{"formula": "rhombohedral Ti2Ta2Ru3Cu", "sg": "R3m", "case": "substitutional Pt impurity at the Cu site (Pt_Cu), substitution level 1/4", "xc": "DFT-HSE06", "mean density of states in a window of roughly ±0.4 eV centred on EF [states/eV per atom]": 0.390}
{"formula": "Y2Rh2Zn", "sg": "Immm", "case": "(100) surface, 10.2 Å film", "xc": "HISS", "remark": "doubtful", "mean density of states in a window of roughly ±0.2 eV centred on EF [states/eV per atom]": 0.405}
{"formula": "IrNi3", "sg": "P4/mmm", "case": "(110) surface, 7.3 Å film", "xc": "DFT (LDA)", "magnetization M [μB/atom]": 0.46}
{"formula": "orthorhombic MgRh3B", "sg": "Amm2", "case": "neutral B interstitial (B_i), supercell of 30 atoms", "xc": "r2SCAN+SOC", "mean density of states in a window of roughly ±0.4 eV centred on EF [states/eV per atom]": 0.569}
{"formula": "hexagonal Co4PdNi", "sg": "P-6m2", "xc": "DFT-r2SCAN", "formation energy per atom [eV/atom]": 0.03}
{"formula": "Li8O2BrCl3", "sg": "Amm2", "xc": "PBEsol+D3", "calculated Eg [eV]": 5.08}
{"formula": "monoclinic Ba3Zn2P4", "sg": "C2/m", "xc": "DFT-r2SCAN", "cell parameter a [Å]": 16.58, "length of lattice vector b [Å]": 4.374, "lattice parameter c [Å]": 7.039}
{"formula": "tetragonal LaFeCoB2", "sg": "I-4m2", "case": "neutral La-site vacancy (V_La), supercell of 25 atoms", "xc": "vdW-DF3-opt2", "mean density of states in a window of roughly ±0.4 eV centred on EF [states/eV per atom]": 0.646}
{"formula": "orthorhombic Sr2Ni3(110)", "sg": "Cmce", "case": "4.5 Å thick film", "xc": "DFT-HSE06", "workfunction [eV]": 1.93}
{"formula": "Ge11Si5", "sg": "P3m1", "case": "neutral Ge vacancy (site 7 of 11), 48-atom cell", "xc": "DFT-r2SCAN", "average outward breathing displacement of the defect's nearest neighbours [Å]": -0.392, "maximum atomic displacement in the host lattice [Å]": 0.406}
{"formula": "triclinic W3OsS4", "sg": "P-1", "xc": "HISS", "volume per atom [Å^3/atom]": 16.0}
{"formula": "Ag2In2GeO6", "sg": "C2/m", "case": "N substituting for O (4-fold site), 1 in 18", "xc": "r2SCAN+D3(BJ)", "substitution energy E_sub [eV]": 4.37}
{"formula": "ScZn2Ga2", "sg": "I4/mmm", "case": "(100) surface, 7.8 Å film", "xc": "DFT-r2SCAN", "average nearest-neighbor distance ⟨dNN⟩ [Å]": 2.558, "film thickness (nucleus to nucleus) [Å]": 6.424, "smallest interatomic separation [Å]": 2.434}
{"formula": "monoclinic RhSbS3", "sg": "P2_1/m", "case": "freestanding sheet, layer count 2", "xc": "r2SCAN+D3(BJ)+SOC", "valence band maximum below the vacuum level [eV]": 5.06}
{"formula": "tetragonal ordered PbSe0.75Te0.25", "sg": "I4/mmm", "case": "neutral antisite Pb on the Se sublattice (Pb_Se) (site 2 of 2), 40-atom simulation cell, with respect to the elemental phases", "xc": "DFT-r2SCAN", "remark": "doubtful", "ΔEf [eV]": 2.78}
{"formula": "AgCuHgSnS4", "sg": "I-4", "case": "Bi substituting for Sn, 1 in 4", "xc": "DFT-r2SCAN", "substitution energy E_sub [eV]": 1.31}